Calculated properties

r2SCAN+rVV10 predicts that 1L-MgPSe3/1L-WSe2 has a binding energy of 14.5 meV/Å², a spacing of 3.57 Å and an interface dipole of -0.0459 eV.